Computed values

Cr3N2 (C2/m), N-site P (site 2 of 3), 1-in-18 replacement by MS0 (remark: doubtful: the run may have ended in a false, metastable or unconverged electronic or spin state) -> average DOS within approximately ±0.4 eV of the Fermi level 0.428 states/eV per atom, spin polarization near the Fermi level -0.52 %, net spin magnetization integrated over the cell 32.69 μ_B
Ta12MoW5 (P-1), far pair by PET-OMat-S (machine-learned potential) -> defect pairing energy (negative when pairing is favourable) 0.000 eV
NbSe2H (R3m) by HSE06+D3 -> bulk modulus 48 GPa
SnGaNi (F-43m), Ga-site In, 1-in-8 replacement by r²SCAN -> a-axis lattice constant 5.946 Å, avg. dopant–NN distance (4 neighbors) 2.629 Å, change in average atomic volume 1.788 %
Sn3InPd4Ba2 (C222) by PBEsol -> average DOS within approximately ±0.4 eV of the Fermi level 0.592 states/eV per atom
CsKAcBiTe4 (P2/m) by BEEF-vdW -> cell volume per atom 43.9 Å3/atom
Pb2NaCsBr6 (R3), neutral Na-site vacancy, calculated in a cell of 40 atoms by r²SCAN -> mean radial displacement of the defect's first coordination shell (positive outward) 0.321 Å, maximum host-atom displacement 0.465 Å
NbPd (C2/m), (100) surface, 13.6 Å film by r²SCAN -> average distance from each atom to its closest neighbor 2.673 Å, slab thickness between the outermost nuclei 11.27 Å, shortest interatomic contact 2.670 Å
Zr3Pt4Sb4 (I-42m), neutral Zr vacancy (site 1 of 2), 33-atom cell by HSE06 -> calculated largest gap near E_F 0.600 eV, calculated HOMO-LUMO gap 0.000 eV
Al3CuLiNiZr3 (P-62c) by r²SCAN -> cell volume per atom 16.6 Å3/atom
Sn2Pt3S3Se7 (P3m1), neutral Pt interstitial, 45-atom cell, from the pure elements by r²SCAN (remark: doubtful: it includes the strain energy of another functional's geometry) -> energy of formation 1.14 eV
In2ScYN4 (I-4m2), (100) face, d_slab = 9.4 Å by r²SCAN -> IP 4.03 eV